Al₂Cu in I4/mcm, no. 140, freestanding 1.1 nm (100) film, 11-layer slab, Al-terminated on both sides, outermost Al–Al interlayer spacing 1.09 Å before relaxation, ordered F adlayer on the top surface at 3.5 atoms/nm² | PBEsol on rescaled r²SCAN geometries (remark: not checked against measurements; partly reconstructed from the ideal cut) | surface binding energy per adsorbed F atom with respect to ½ F₂ (negative if favourable, not ZPE-corrected) -4.38 eV
Ta-doped β-Ga₂O₃ (C2/m, 4.17% of Ga sites substituted, 1.6×10²¹ cm⁻³), periodically repeated neutral dopants, site with 6 O neighbors and point symmetry m, r2SCAN lattice constants of the pristine host, no SOC | HSE06 on r²SCAN geometries (remark: not checked against measurements) | band velocity renormalization v/v_undoped at the Fermi surface (corrected for Brillouin-zone folding) 1 | spectral weight of the unfolded band at the Fermi surface 96 % | Ta-derived fraction of the band at the Fermi level E_F 1.5 % | host band weight on the substitution site before doping (at the Fermi surface) 2.1 %
4H-SiC in P6₃mc, no. 186, Mg_{Si}–B_{Si}, kk configuration on Si sites, total magnetic moment 1 μ_B for q = -2 and 0 μ_B for q = -3, metastable configuration for q = -3 | HISS + one-dimensional multiphonon theory with HSE06 coupling (remark: the pair isn't bound at some charges; from an extrapolated curve; other routes probably dominate; such values missed their lab check badly, and real capture can be far faster) | direct multiphonon hole capture cross-section at 300 K, charge state -3 3.8e-23 cm²
the reaction TiBr4* → TiBr3* + Br* on Al-terminated Al3Ti(110) precovered with 17.1 Al per nm², 1.4 nm² cell | rev-vdW-DF2 (remark: this method missed its lab check on clean surfaces' barriers; DFT didn't follow the whole path; it binds differently on the clean surface; the clean surface's value is doubtful) | ΔE_a,app (covered − clean), with gas-phase reference states 1.39 eV
amorphous In-Zn oxide (In:Zn = 5:1), O atom (neighbours In at 2.07 Å (which has 5 O), In at 2.08 Å (5 O), In at 2.08 Å (6 O)), defect-free, quenched sample 6, 1 eV broadening, energy scale calibrated to ZnO's measured peak | LAK with a full core hole on r²SCAN geometries (remark: such values missed their lab check; a learned potential made the glass) | X-ray absorption onset E_onset at the O K edge (0.25 Mb criterion) 531.28 eV | O K-edge XAS centroid (528–548 eV) 538.57 eV | photon energy of the 1st of 4 absorption maxima at the oxygen K edge 533.1 eV | photon energy of O K-edge absorption peak 2 of 4 537.5 eV | O K-edge XANES peak position (peak 3 of 4) 539.9 eV | 4th peak energy in O K-XANES (of 4 peaks) 546.9 eV
tetragonal (P4mm) KNbO₃(001) sandwiched between short-circuited Fe(001) electrodes, 17 cation planes terminated by NbO₂, bcc Fe strained to the film's in-plane lattice, abrupt single-domain, planes counted from the interface the polarization points away from | r²SCAN+rVV10 (remark: not checked against measurements) | DOS(E_F) of cation plane 7 0.00075 per eV per cation | DOS(E_F) of cation plane 8 2.9e-05 per eV per cation | DOS(E_F) of cation plane 9 0.0030 per eV per cation | DOS(E_F) of cation plane 10 0.00014 per eV per cation | DOS(E_F) of cation plane 11 0.014 per eV per cation | DOS(E_F) of cation plane 12 0.00067 per eV per cation
zinc-blende GaAs in F-43m, interstitial W, charge +2, spin 1, about C3v symmetry, nucleus: As with 4 Ga at 2.46 to 2.55 Å and 1 W at 2.85 Å, 2.85 Å from the atom with the most spin, mean of 3 alike | PBEsol on HSE06 geometries | arsenic-75 quadrupolar coupling constant C_Q 56.3 MHz | Voronoi spin population of the atom 0.032 electrons
P63mc phase of ZnO incorporating 1.2×10²¹ Pb atoms per cm³ in place of 2.78% of its Zn atoms, neutral dopants on a regular lattice, r2SCAN cell of the dopant-free crystal, SOC off | HSE06 on r²SCAN geometries (remark: not checked against measurements; the conduction band edge is ill-defined) | change in energy on doping of the lowest level arising from the conduction band edge splitting -1.744 eV | spectral weight of the lowest sublevel of the split CBM 30 % | doping-induced energy shift of the second level from the bottom of the split CB edge manifold 0.480 eV | spectral weight carried by the second-lowest level arising from the conduction-band-edge splitting 68 %
bare w-ZnO(10-10), C atom (in C5HF6O2; bonded to O and 2 C; one of 2 alike) of reacted hexafluoroacetylacetone (enol) (split into C5HF6O2 (on Zn) and H (on O)), at a coverage of 0.75/nm² | HSE06 ΔSCF on r²SCAN+rVV10 geometries (remark: not checked against measurements; other products may be lower; less sure, as electrons probably drifted into a level that the hole pulls down) | core-level C 1s binding-energy shift (relative to C bonded to O and 2 C in gaseous Hhfac, a mean over 2 such atoms) -1.82 eV
wurtzite BeO containing 25 at.% zinc relative to total cations, stress-free, one Be₃₆Zn₁₂O₄₈ SQS, most favourable unconstrained ferroelectric reversal path identified in a cell of 48 f.u. | DFT-r2SCAN (remark: not checked against measurements) | ΔE_sw (switching barrier) 52.1 meV per formula unit
gaseous Mn(C17H23)2 (C17H23 has SMILES CC(C)(C)c1c[c-](C(C)(C)C)c2ccccc12), from the crystal with space group P21/c, 4 formula units per primitive cell | r²SCAN on an unrelaxed geometry taken from a crystal | energy gap E(S = 3/2) − E(S = 5/2) 92 kJ mol⁻¹ | energy gap E(S = 1/2) − E(S = 5/2) 132 kJ mol⁻¹
Rh in Fm-3m, no. 225, [1-12]-oriented step edge on the (110) face, vicinal (5 3 -1), 4.4 Å terraces, step height 1 ML, no reconstruction, Rh site with CN = 6 for r_cut = 3.20 Å | DFT-PBEsol | atomic shift from the bulk-truncated position perpendicular to the vicinal plane (positive toward the vacuum) -0.16 Å | mean bond-length relaxation (d − d_bulk)/d_bulk -2.9 % | occupied d-band center relative to the Fermi level -2.22 eV
vitreous La₂Si₂O₇, reaction Si-O + H2 → Si-H + H-O of one molecule with one Si-O bond, at a representative 1.61 Å Si–O bond, with the attacked Si coordinated by 4 O, and the leaving O by 1 Si and 2 La at 100° and 143° to that bond | r²SCAN+rVV10 (remark: not checked against measurements; a learned potential made the glass; the search is unsure in glasses with a metal) | reactant complex energy with respect to the isolated molecule and the empty glass 0.71 eV
F-43m GaAs containing 6.9×10²⁰ cm⁻³ of Sn_As defects (3.12% of As sites), periodic dopants in charge state q = 0, undoped lattice parameters from r2SCAN | DFT-r2SCAN (remark: not checked against measurements) | SOC-induced change in E_VBM − E_F (undoped host, rigid-band approximation, same hole concentration) 0.097 eV
Ni(CH2CHCH2)Cp adsorbed on Ni-terminated δ-Ni2Si(100) (axes b < a < c) precovered with 22.9 Ni per nm², cell cross-section 1.05 nm^2 | rev-vdW-DF2 | adsorbate net charge from Bader charge analysis -0.62 e | ΔΦ_ads -0.98 eV | highest-frequency harmonic mode of the adsorbate 3059 cm-1
SiMe3Cl adsorbed on bare rutile GeO2(110), coverage 0.93 per nm², reacted: split into SiC3H9 (on O) and Cl (on Ge), 1 Si-Cl bond opened | ωB97M-V//r²SCAN+rVV10 (remark: not checked against measurements; depends on the slab's thickness; other products may be lower) | E_ads for reactive adsorption from the gas phase (negative if exothermic) -2.10 eV
amorphous In-Ga oxide (In:Ga = 1:5), O atom (neighbours Ga at 1.90 Å (which has 5 O), Ga at 1.91 Å (4 O), Ga at 1.92 Å (3 O); 2.62 Å from the defect) at an O vacancy holding one H (charge +1; as H on metal; the missing O was bonded to 1 In and 2 Ga; nearest metals Ga at 1.8 Å, In at 2.3 Å, Ga at 3.0 Å, Ga at 3.6 Å and Ga at 3.7 Å) | HSE06 on r²SCAN geometries (remark: such values missed their lab check; a learned potential made the glass; includes a lasting rearrangement of the glass) | ¹⁷O quadrupolar coupling constant C_Q 5.43 MHz | electric field gradient asymmetry parameter 0.53
ZrHfO₄ in Pc, no. 7, Sr_{Hf}–N_{O}, polar o-phase, (001) planes stacked Hf/Zr/Hf/Zr, q = -1, O site with 2 × d(Hf–O) of 2.12–2.24 Å and 2 × d(Zr–O) of 2.15–2.26 Å | DFT-r2SCAN (remark: such values missed their lab check, which had only other elements) | Zr 3d binding energy shift relative to defect-free bulk in the initial-state approximation (single atom 2.6 Å from the defect centre) -0.51 eV | Zr 3d binding energy shift relative to defect-free bulk in the initial-state approximation (single atom 2.8 Å from the defect centre) -0.12 eV | Zr 3d binding energy shift relative to defect-free bulk in the initial-state approximation (single atom 5.0 Å from the defect centre) 0.47 eV
amorphous oxide with a metal composition of In:Ga:Zn = 3:1:2, O atom (of a hydroxyl; neighbours Ga at 1.92 Å (which has 4 O), Zn at 2.21 Å (3 O), In at 2.23 Å (6 O); H at 1.007 Å; 1.01 Å from the defect) at interstitial H (charge -1; as a hydroxyl; nearest metals Ga at 2.3 Å, Zn at 2.6 Å, In at 2.7 Å, Ga at 2.8 Å and In at 2.8 Å) | HSE06 on r²SCAN geometries (remark: such values missed their lab check; a learned potential made the glass; it may ionize in a larger cell; metals trap two of the electrons, and in HSE06 such forms are almost never as stable as charge +1; the sign means little, as η is near 1) | ¹⁷O quadrupolar coupling constant C_Q 3.89 MHz | electric field gradient asymmetry parameter 0.91
tetragonal rutile SnO₂, N_{O}, overall spin moment 2 μB when the defect charge is +1, 1 μB when it is 0 | HSE06 + one-dimensional multiphonon theory (remark: one charge is never the lowest (negative U); from an extrapolated curve; other routes probably dominate; such values missed their lab check badly, and real capture can be far faster) | σ_n (direct multiphonon, 300 K, q = +1) 9.9e-18 cm² | σ_n (direct multiphonon, 150 K, q = +1) 1.6e-18 cm² | σ_n (direct multiphonon, 450 K, q = +1) 3.4e-17 cm² | direct multiphonon electron capture coefficient at 300 K for the defect in charge state +1 2.4e-10 cm³/s | E_σ for electron capture near 300 K, initial charge state q = +1 0.08 eV
coherently strained Si₀.₅Ge₀.₅ on (001) silicon, Ge atom (bonded to 3 Si at 2.41 to 2.65 Å and 1 Ge at 2.45 Å; 2.1 Å from the defect's centre; 0.9 Å into the Si0.5Ge0.5 from the interface) at a Ge vacancy (charge -2; 2.1 Å into the Si0.5Ge0.5 from the interface) in a stack | r²SCAN ΔSCF on HSE06 geometries (remark: atoms' shifts narrowly missed their lab check; one small model of the interface) | Ge 2p BE shift (reference: mean line position inside defect-free Si₀.₅Ge₀.₅) -0.84 eV
Si dangling bond (backed by two Si and one O) with added O near the interface of HfO2/SiO2 on Si(001), 0.5 Å deep in Si, interface 4, bottom Si(001)/SiO₂ interface | DFT-r2SCAN (remark: one site in one model; the site was built around H, so may be tight; a lower structure may be missing; the passivant also bonds to other atoms; includes a wider rearrangement of the stack; not checked against measurements) | binding energy of O relative to a free O atom (positive if bound), charge state -1 before and after binding 7.06 eV | oxygen binding energy referenced to the free atom for a Fermi level at the silicon valence band edge (positive when bound) 6.22 eV | binding energy referenced to a single O atom in vacuum (Fermi level midway between the Si VBM and CBM, positive for exothermic binding) 6.60 eV | E_b vs. free O atom (E_F = E_C of Si, positive if bound) 6.98 eV
Sb atom inserted into amorphous Ru₅₀Ti₅₀, initial guess: largest voids, structure relaxed, mean across sites | RPBE on r²SCAN geometries (remark: the same calculation in r2SCAN missed its lab check; a learned potential made the glass; single hops understate the barrier to diffusion) | activation energy of the lowest-barrier elementary jump 0.83 eV
wurtzite GaN, Sc_{Ga}–Li_{Ga}, charge state -2, Cs symmetry | RPBE at r²SCAN's lattice | mean Li–N distance (defect Li to 4 N neighbours) 1.997 Å